| formula | system | method | remark | result |
|---|---|---|---|---|
| polar orthorhombic (Pca21) ZrO2 with In on 6.25% of the cation sites and compensating vacancies on 1.56% of the O sites | (001) film at -2% biaxial strain, one quasi-random Zr30In2O63 cell, single domain, axis 1 the long one and 3 along the polarization as counted from fluorite | r²SCAN+rVV10 | not checked against measurements; functionals disagree widely | piezoelectric coefficient e33 -0.72 C/m² |
| wurtzite-structure AlN containing 8.33 at.% zinc and 8.33 at.% silicon relative to total cations | zero stress, one Al₄₀Zn₄Si₄N₄₈ special quasirandom structure (SQS), single-domain | r²SCAN+rVV10 | not checked against measurements | piezoelectric coefficient e33 1.40 C/m²; piezoelectric coefficient e31 -0.57 C/m²; piezoelectric coefficient e15 -0.31 C/m²; substrate-clamped piezoelectric coefficient (e31,f) -0.97 C/m² |